Calculated properties

At the DFT-PBE level, a hexagonal nickel(II) sulfide(11$\bar{2}$0) slab (6.8 Å thick layer) (remark: doubtful: it includes the strain energy of another functional's geometry) shows a surface formation energy of 0.08 J m-2. At the DFT (LDA) level, a neutral Ga vacancy in a sheet of GaSe (32-atom cell) (remark: doubtful) shows a total magnetic moment per cell of 0.464 μB and a largest local magnetic moment (spin contribution) of 0.121 μB. At the PET-OMat-S (machine-learned potential) level, TaNSe [P4/nmm, #129] shows a C44 of 62.74 GPa, a Poisson's ratio from the Hill-averaged bulk and shear moduli of 0.317, a polycrystalline longitudinal sound velocity of 4.931 km/s, a polycrystalline transverse sound velocity of 2.551 km/s and an elastic Debye temperature θ$_{D}$ of 351.4 K. At the DFT (LDA) level, a 2D form of Ta$_{2}$SnSe$_{6}$ (tantalum tin selenide) [C2/m, #12] (number of layers: 2) shows an E$_{vac}$ − E$_{F}$ of 5.59 eV. At the DFT-r2SCAN level, Pt substituting for Ni in NiCo2S4 [I41/amd] (1 in 4) (remark: doubtful: it includes the strain energy of another functional's geometry) shows a substitutional energy of 0.67 eV. At the PET-OMat-S+D3(BJ) (machine-learned potential) level, Ge substituting for Sb (site 3 of 4) in Al3AsSb2 [P3m1] (1 in 12) shows a substitutional energy of 0.52 eV. According to PBE+rVV10L, an intermetallic AuCu$_{2}$Sn(100) slab [Ama2, #40] (6.5 Å thick layer) has an E$_{vac}$ − E$_{F}$ of 4.61 eV. At the DFT-PBEsol level, a monoclinic hafnia(010) slab (5.1 Å thick layer) shows a computed energy band gap of 2.07 eV. Measurements on bulk HfO2 (monoclinic, P21/c) find a band gap of 5.7 eV. At the DFT-r2SCAN level, a TaNbCN(010) slab [Cm, #8] (6.0 Å thick layer) shows an E$_{vac}$ − E$_{F}$ of 4.30 eV. At the DFT-PBEsol level, Ga$_{Hf}^{0}$ in intermetallic Hf$_{3}$Ti$_{2}$Ga$_{3}$ [P6$_{3}$/mcm, #193] (32-atom supercell) shows a D(E) averaged from about 0.4 eV below to about 0.4 eV above E$_{F}$ of 0.826 states/eV per atom. At the DFT-PBEsol level, B substituting for C (next to 1 Si) in ZrSiC2 [R3m] (under +3.6% of biaxial strain in the (0001) plane (on the ordered crystal's own axes), 1 in 14) shows a total magnetic moment per cell of 1 μB and a largest local magnetic moment (spin contribution) of 0.079 μB. At the DFT-PBE level, a MoSiC$_{2}$(11$\bar{2}$0) slab [R3m, #160] (6.2 Å thick layer) shows a surface formation energy of 1.84 J m-2.